Calculated properties

Tl₃La₂ScS₆ in C2/m, no. 12 by r2SCAN+rVV10 => electron density-of-states effective mass 1.5 m₀, effective density of states at the conduction band edge at 300 K 4.6e+19 cm⁻³, spacing of the two lowest CBs 0.22 eV, hole effective mass 0.41 m₀, hole DOS mass m_dh 0.44 m₀, effective valence band density of states (300 K) 7.3e+18 cm⁻³